At the r2SCAN level, a two-dimensional crystal of CrOCl (remark: doubtful) shows a computed E_gap of 1.53 eV.
Experimentally, Cu3Sn (phase not stated) at ambient pressure has a band gap of 0 eV (a metal, no gap). According to r2SCAN, gamma-Cu3Sn in Fm-3m (at 16 GPa) has a computed E_gap of 0.00 eV.
At the r2SCAN level, tetragonal MgSc2SiN4 in I-42m shows a computed E_gap of 2.88 eV.
At the r2SCAN+rVV10 level, tetragonal YV2Ru3 in P4/mmm shows a computed E_gap of 0.00 eV.
As measured, unstrained TlInTe2 (I4/mcm) has a band gap of 0.86 eV (indirect). At the r2SCAN level, TlSe-type TlInTe2 (-2% biaxial strain in the (100) plane) shows a computed E_gap of 0.93 eV.
At the TASK level, orthorhombic Ag2ZnSnS4 in Aem2 shows a computed E_gap of 1.14 eV.
According to HSE06, hexagonal Zr6RuGa2 in P-62m has a computed E_gap of 0.00 eV.
According to LDA, C10H10F6IN2P in C2/m (-1% biaxial strain in the (100) plane) has a computed E_gap of 3.37 eV.
At the PBEsol+DMFT level, tetragonal NbCo4Ti5 in P4/mmm (at 3 GPa) shows a computed E_gap of 0.00 eV.
At the PBE0 level, In2Al3As3Sb2 in Imm2 (+1.5% biaxial strain in the (001) plane) shows a computed E_gap of 1.66 eV.
Experimentally, unstrained CuAlS2 (I-42d) has a band gap of 3.45 eV. At the WC level, chalcopyrite CuAlS2 (+2% biaxial strain in the (110) plane, other dimensions held) shows a computed E_gap of 1.50 eV.
At the PBEsol level, tetragonal Zr4Ni4LiAg in P4/mnc shows a computed E_gap of 0.00 eV.
According to HSEsol, monoclinic Pt3Si (+1.5% biaxial strain in the (001) plane, other dimensions held) has a computed E_gap of 0.00 eV.
According to r2SCAN, rhombohedral HfTaC2 in R-3m (-3% biaxial strain in the (10-10) plane) has a computed E_gap of 0.00 eV.
According to HSE06, GeBi2Sb2Se7 in P-3m1 has a computed E_gap of 0.59 eV.
At the MS1 level, Sr2AgHgBi2 in P3m1 (-1.5% biaxial strain in the (0001) plane) shows a computed E_gap of 0.00 eV.
According to AM05, monoclinic ordered In0.6Al0.2Ga0.2P0.2As0.8 in C2 has a computed E_gap of 0.31 eV.
At the PBEsol level, TeS in P63mc shows a computed E_gap of 0.00 eV.
At the HSE03 level, Pt4CuAl3 in P2/m shows a computed E_gap of 0.00 eV.
According to HSE06, MnAl2SnO6 in R3 has a computed E_gap of 3.06 eV.
According to GLLB-SC, cubic Pb2SnTiO6 in Fm-3m (+1.5% biaxial strain in the (001) plane) has a computed E_gap of 4.20 eV.
As measured, CdS (F-43m) has a band gap of 2.42 eV (sphalerite, 298 K). At the GW (G0W0@PBE) level, zinc-blende CdS in F-43m shows a computed E_gap of 1.92 eV.
According to HISS+SOC, tetragonal PtRhNiAl3 in P4mm (+2.4% uniaxial strain along [110], other dimensions held) has a computed E_gap of 0.00 eV.
According to HSE06, CGeSi3 in Imm2 has a computed E_gap of 0.00 eV.